We ran r2SCAN on interstitial Na diffusion in wurtzite beryllium oxide (q = +1) and found that its migration energy in the (0 0 1) plane is 0.63 eV and its upper bound on the 3D migration barrier is 1.58 eV.